PtCo₄V₂GeSi₄ [I4mm], at 5 GPa by PBEsol+DMFT => calculated band gap 0.0 eV
Sr₃GeO₅ [P4̄3m] by hybrid DFT (HSE06) => calculated band gap 3.9 eV
NdOI [P4/nmm] by HSE06+D3(BJ) => calculated band gap 3.4 eV
Cd3HgS4 [R-3m] by DFT (PBEsol) => calculated band gap 0.0 eV
LaInS2 [R-3m] by TM => calculated band gap 1.4 eV
gallium(II) sulfide [Pnnm], started as Pnnm by HSE12 => calculated band gap 3.3 eV [experiment: GaS (hexagonal, P63/mmc): band gap = 2.59 eV (indirect)]
SrSc2HfO6 [R-3] by GW (G0W0 from r2SCAN) => calculated band gap 6.7 eV
AgSb₂Br₁₂ [P1̄], +2.4% biaxial strain in the (001) plane, other dimensions held by r2SCAN+D3(BJ) => calculated band gap 0.0 eV
VMn₃Ag₃S₈ [R3̄m], +1.5% biaxial strain in the (0001) plane by hybrid DFT (HSE06) => calculated band gap 0.0 eV
Mo₅Hf [Cmmm] by GAM => calculated band gap 0.0 eV
DyLuNi2Ga4 [Amm2] by DFT (r2SCAN) (remark: not the ground state) => calculated band gap 0.0 eV
Ca4Mg2As2BiSb [Cm] by hybrid DFT (HSE06) => calculated band gap 1.6 eV